Computed values

Task: estimate the HSE06 hybrid DFT result for the Ba2IrPdIn4 (010) surface (space group Amm2, no. 38) (11.3 Å film) (remark: doubtful: it includes the strain energy of another functional's geometry).
Answer: surface formation energy 0.9 J/m2

Task: estimate the r2SCAN+rVV10 result for a Fe_Ag center in AgNCO (space group R-3, no. 148) (1 in 6).
Answer: cell spin magnetic moment 3 μB and highest spin moment of any atom 2.950 μB

Task: estimate the HSE06 hybrid DFT result for a Lu_Zr center in cubic ZrN (1 in 27).
Answer: N(E) within ~0.4 eV of EF 0.256 states/eV per atom

Task: estimate the r2SCAN meta-GGA result for a neutral V_O center (next to 2 Ti) in Ba3ZrTi2O9 (space group Amm2, no. 38) (30-atom cell).
Answer: average nearest-neighbor outward relaxation at the defect site 0.078 Å and max. displacement of host atoms 0.079 Å

Task: estimate the MACE-MPA-0+D3(BJ) (machine-learned potential) result for the BeCN2 (110) surface (space group I-42d, no. 122) (10.9 Å film).
Answer: surface formation energy 0.2 J/m2

Q: What does MACE-MPA-0 (machine-learned potential) give for O substituting for Cl (4-fold site) in KCdCl3 (space group Imma) (1 in 18)?
A: The substitutional energy is 1.6 eV.

Q: What does HSE06 hybrid DFT give for the ordered Ta0.625Nb0.375 (110) surface (space group P4/mmm, no. 123) (4.6 Å film)?
A: The WF is 4.6 eV.

Task: estimate the HSE06 hybrid DFT result for the NbMoSi (10-10) surface (space group P-62m, no. 189) (6.0 Å film) (remark: doubtful: it includes the strain energy of another functional's geometry).
Answer: surface formation energy 3.0 J/m2

Q: What does r2SCAN meta-GGA give for Ba2SnPbRh2Ge4 (space group Amm2, no. 38)?
A: The average nearest-neighbor distance around Pb (CN = 5) is 2.913 Å.

Task: estimate the HSE12s result for Li3CeSb2 (space group P-3m1, no. 164).
Answer: highest spin moment of any atom 1.008 μB

Task: estimate the DFT (PBEsol) result for Zr2NiGe2 (space group C2/m).
Answer: lowest optical phonon frequency at Γ (imaginary shown as negative) 98.50 cm^-1

Task: estimate the HSE06 hybrid DFT result for the Ni3Si4 (001) surface (space group C2/m, no. 12) (4.5 Å film) (remark: doubtful: it includes the strain energy of another functional's geometry).
Answer: surface formation energy 1.6 J/m2